Within SevenNet-l3i5 (machine-learned potential), Li3AgCl4 in R3m (+1% biaxial strain in the (0001) plane) is found to have a volume of 23 Å³ per atom.
Within r2SCAN+SOC, PtAl4 in R-3m, no. 166 is found to have a volume of 16 Å³ per atom.
La2Mn2O3Se2 in I4/mmm, no. 139 was studied in hybrid DFT (HSE06), where its volume equals 18 Å³ per atom.
SrZrGe2O7 in C2 was studied in DFT (r2SCAN), where its volume equals 14 Å³ per atom.